Computed values

Compound  Case  Method  Remark  Mean position above Ev of the Sc d level in the conduction band [eV]  E_min − E_VBM for the Sc d level in the conduction band [eV]  Maximum energy of the Sc d band within the conduction band (VBM = 0) [eV]  Sc d-level occupancy (level in the CB) [%]  Sc weight (Sc d level in CB) [%]
GaAs (F-43m) with Sc on 3.12% of the Ga sites (6.9×10²⁰ cm⁻³)  periodic array of neutral dopants, at the undoped r2SCAN lattice, no spin-orbit coupling  TASK on r²SCAN geometries  not checked against measurements  2.47  2.17  2.91  0.0  52